When a sheet of ZnCl2 (-1% biaxial strain in its plane) is calculated with DFT (PBE), the strain energy per atom is 1.673 meV per atom and the average in-plane stress (tensile positive) is -0.584 N/m.
We ran GFN1-xTB (tight binding) on ordered Ga0.5Al0.5As (space group Cm, No. 8) (under uniaxial strain of +0.8% in the [100] direction) and found that its strain energy per atom is 0.410 meV per atom and its uniaxial normal stress (compression negative) is 0.713 GPa.
We ran DFT (PBE) on cubic BaTiO3 (space group Pm-3m) (+1% uniaxial strain along [001]) and found that its strain energy per atom is 0.844 meV per atom and its uniaxial normal stress (compression negative) is 2.116 GPa.
When ordered W0.5Mo0.5O3 (space group Amm2, No. 38) (under uniaxial strain of +1.5% in the [010] direction) is calculated with PET-OMat-S (machine-learned potential), the strain energy per atom is 1.451 meV per atom and the uniaxial normal stress (compression negative) is 2.141 GPa.
When Cu3AsS4 (space group Pmn2_1, No. 31) (+0.75% biaxial strain parallel to (001)) is calculated with DFT (PBEsol), the strain energy per atom is 0.931 meV per atom and the mean in-plane normal stress in the tension-positive convention is 1.249 GPa.
We ran PET-MAD-S 1.6 (machine-learned potential) on WGeSiO6 (space group P2, No. 3) (+2% biaxial strain parallel to (001)) and found that its strain energy per atom is 5.693 meV per atom and its mean in-plane normal stress in the tension-positive convention is 2.867 GPa.
When Pt3PdZn4 (space group Pmm2, No. 25) (+2.25% biaxial strain parallel to (001)) is calculated with SevenNet-l3i5 (machine-learned potential), the strain energy per atom is 3.979 meV per atom and the mean in-plane normal stress in the tension-positive convention is 1.812 GPa.
We ran PET-OMat-S (machine-learned potential) on NiFe (space group P4mm, No. 99) (-1.5% equibiaxial strain in (001), other strain components zero) and found that its strain energy per atom is 5.431 meV per atom and its mean in-plane normal stress in the tension-positive convention is -4.496 GPa.
We ran PET-OMAD-S+D3(BJ) (machine-learned potential) on CuGaPCl (space group I2_12_12_1, No. 24) (-1% biaxial strain parallel to (100)) and found that its strain energy per atom is 0.764 meV per atom and its mean in-plane normal stress in the tension-positive convention is -0.640 GPa.
When La2TaAsO8 (space group Cm, No. 8) (-1% biaxial strain parallel to (001)) is calculated with CHGNet 0.3.0 (machine-learned potential), the strain energy per atom is 1.066 meV per atom and the mean in-plane normal stress in the tension-positive convention is -1.325 GPa.
When Ba4Ti3O10 (space group Cmce, No. 64) (under uniaxial strain of -0.75% in the [010] direction) is calculated with DFT (PBEsol), the strain energy per atom is 0.553 meV per atom and the uniaxial normal stress (compression negative) is -1.614 GPa.
We ran PBE+D3(BJ) on BiAsN2F2 (space group C2/c, No. 15) ([001], [010] shear strain component = +4.5%) and found that its strain energy per atom is 1.422 meV per atom and its shear stress τ is 0.645 GPa.